With PET-OMat-S (machine-learned potential), we obtain for Si substituting for Al (3-fold site) in La3Al2I2 in P-1 (1 in 8) a substitution energy of -0.7 eV.
Calculations on In substituting for Ga (site 3 of 4) in Ga4Al3P2As5 in R3m (1 in 12) with HSE06 (remark: doubtful: it includes the strain energy of another functional's geometry) yield a substitution energy of 0.4 eV.
With HSE06, we obtain for an As substitutional on Sn (As<sub>Sn</sub>) in cubic Ti<sub>2</sub>NbSn in No. 225 (1 in 8) a substitution energy of -0.4 eV.
With r2SCAN+rVV10, we obtain for a Ta substitutional on vanadium (Ta<sub>V</sub>) in tetragonal VW<sub>2</sub>Si<sub>6</sub> in No. 139 (1 in 4) a substitution energy of 0.3 eV.
Calculations on Li substituting for Pd (next to 6 Ge, 2 Ni and 2 Pt) in PtPd2Ni5Ge8 in Pm (1 in 4) with r2SCAN+SOC (remark: doubtful: it includes the strain energy of another functional's geometry) yield a substitution energy of 0.5 eV.
With MACE-MPA-0 (machine-learned potential), we obtain for a Se substitutional on Cl (Se<sub>Cl</sub>) (site 1 of 6) in monoclinic KTcCl<sub>3</sub> in No. 9 (1 in 24) a substitution energy of 0.9 eV.
With HSE06, we obtain for a Cl substitutional on S (Cl<sub>S</sub>) (4-fold site) in trigonal Nb<sub>6</sub>SnS<sub>8</sub> in No. 147 (1 in 24) a substitution energy of 0.8 eV.
With SCAN+rVV10, we obtain for a Tl substitutional on In (Tl<sub>In</sub>) in tetragonal PdZnIn<sub>4</sub> in No. 123 (1 in 16) (remark: doubtful: it includes the strain energy of another functional's geometry) a substitution energy of 0.6 eV.
With SOGGA, we obtain for a Cu substitutional on Mg (Cu<sub>Mg</sub>) in rhombohedral MgLa<sub>2</sub>MnO<sub>6</sub> in No. 148 (1 in 4) (remark: doubtful: it includes the strain energy of another functional's geometry) a substitution energy of 4.8 eV.
With HSE06, we obtain for a Cu substitutional on Pd (Cu<sub>Pd</sub>) in rhombohedral Pt<sub>5</sub>Pd<sub>3</sub> in No. 166 (1 in 12) (remark: doubtful: it includes the strain energy of another functional's geometry) a substitution energy of -0.6 eV.
Calculations on a Sc substitutional on Nb (Sc<sub>Nb</sub>) (7-fold site) in tetragonal Nb<sub>5</sub>Te<sub>4</sub> in No. 87 (1 in 15) with r2SCAN yield a substitution energy of -2.1 eV.
With LDA, we obtain for a Ba substitutional on La (Ba<sub>La</sub>) in tetragonal LaRuPdSi<sub>2</sub> in No. 119 (1 in 9) (remark: doubtful: it includes the strain energy of another functional's geometry) a substitution energy of 1.6 eV.
With HSE06, we obtain for a Cl substitutional on Se (Cl<sub>Se</sub>) in hexagonal sodium diselenide in No. 194 (1 in 16) (remark: doubtful: it includes the strain energy of another functional's geometry) a substitution energy of -0.7 eV.
Calculations on Hf substituting for Y (next to 12 Si) in Y2RhSi3 in P63/mmc (1 in 8) with HSE06 (remark: doubtful: it includes the strain energy of another functional's geometry) yield a substitution energy of 1.0 eV.
With HSE06, we obtain for Se substituting for O (next to 2 Al and 2 Mg) in MgAl2O4 in Cmcm (1 in 40) a substitution energy of 8.0 eV.
Calculations on Pd substituting for Pt (next to 8 Pt and 4 Y) in YMnPt6 in P4/mmm (1 in 24) with HSE06 (remark: doubtful: it includes the strain energy of another functional's geometry) yield a substitution energy of 0.1 eV.
Calculations on an I substitutional on Se (I<sub>Se</sub>) in trigonal CdZn<sub>5</sub>SeTe<sub>5</sub> in No. 156 (1 in 4) with r2SCAN+rVV10 (remark: doubtful: it includes the strain energy of another functional's geometry) yield a substitution energy of 1.6 eV.
With HSE06, we obtain for a Ca substitutional on Ba (Ca<sub>Ba</sub>) (site 2 of 2) in trigonal Ba<sub>3</sub>Sc<sub>2</sub>BiO<sub>9</sub> in No. 164 (1 in 6) a substitution energy of 0.5 eV.
Calculations on Br substituting for S in CsYbS2 in P63/mmc (1 in 16) with r2SCAN (remark: doubtful) yield a substitution energy of -1.5 eV.
With PBEsol, we obtain for a Pb substitutional on Mg (Pb<sub>Mg</sub>) (12-fold site) in tetragonal magnesium germanide in No. 129 (1 in 16) a substitution energy of 1.1 eV.
With PET-OMat-S (machine-learned potential), we obtain for a S substitutional on P (S<sub>P</sub>) in rhombohedral Rh<sub>4</sub>SiP in No. 166 (1 in 4) a substitution energy of 1.4 eV.
With PET-OMat-S (machine-learned potential), we obtain for a B substitutional on C (B<sub>C</sub>) in rhombohedral K<sub>2</sub>MgC<sub>2</sub>O<sub>6</sub> in No. 166 (1 in 8) a substitution energy of -1.2 eV.
Calculations on Au substituting for Pt (next to 8 Pt and 4 Zn) in Pt5Pd2Zn in I4/mmm (1 in 25) with r2SCAN yield a substitution energy of 0.6 eV.
With HSE06, we obtain for a Pb substitutional on Mo (Pb<sub>Mo</sub>) in cubic MoNi<sub>5</sub> in No. 216 (1 in 4) a substitution energy of 0.3 eV.